First-principles data

Formula; Symmetry; System; Theory; Remark; Total magnetic moment per atom [Bohr magnetons per atom]; experiment
Heusler GaMnCo2(110); -; film thickness 8.0 Å; r2SCAN meta-GGA; -; 1.4; -
VSeTe; P-3m1, trigonal; -; PBE+D3(BJ); -; 0.3; -
Ni; -; (111) film, about 14 Å thick, with Ru for the outermost Ni; DFT-LDA; -; 0.3; -
bcc Fe; Im-3m; (001) surface, 7.0 Å film; DFT (PBEsol); -; 2.5; -
CoPd; Pmmn; (100) surface, 7.9 Å film; DFT (PBEsol); -; 1.1; -
NiPt2Co; Pmmm, orthorhombic; -; DFT (PBEsol); -; 0.8; -
AlMnCrSb(001); P2_1, monoclinic; film thickness 9.9 Å; optB88-vdW; -; 1.2; -
Mg2Mn3O8; C2/m; -; revPBE; -; 0.7; -
rock-salt manganese(II) oxide(110); Fm-3m, cubic; film thickness 7.9 Å; DFT (PBE); not the ground state; 2.4; -
CrTiSb2(11-20); P-3m1, trigonal; film thickness 8.1 Å; DFT (PBE); -; 0.8; -
V4GaS8; F-43m; -; DFT-LDA; -; 0.0; saturation moment per atom 0.062 μB
HgMnSSe; P3m1, trigonal; -; DFT (PBEsol); -; 1.2; -
NiFe3; Cmmm, orthorhombic; -; DFT (PBEsol); -; 1.9; -
CoFe3B4; Pmn2_1, orthorhombic; -; DFT (PBEsol); -; 0.4; -
Co3Ti; -; film, in (111) orientation,, approximately 8 Å thick; r2SCAN meta-GGA; doubtful; 0.8; -
PdNi3; Pmmm; (110) surface, 6.2 Å film; WC; -; 0.6; -